| Formula | Space group | Method | Effective density of states in the valence band at 300 K [cm^-3] | Energy offset ΔE to the next same-spin valence band [eV] | E_VBM − E_VBM(opposite spin) [eV] |
|---|---|---|---|---|---|
| O6Si2V | No. 15 | r2SCAN+U | 7.3e+20 | 0.00 | 1.57 |